Simulation summary

ZnSnO3 in non-crystalline form, reaction Zn-O + HCl → Zn-Cl + H-O of one molecule with one Zn-O bond, at one 2.1 Å bond picked as typical, with the attacked Zn bonded to 6 O, and the leaving O to 3 Zn and 1 Sn at angles of 89°, 107° and 148° to the bond, before the molecule comes by r2SCAN+rVV10 (remark: a learned potential made the glass) → Bader charge on the attacked Zn atom 1.35 e, atoms-in-molecules (AIM) net charge of the leaving oxygen -1.26 e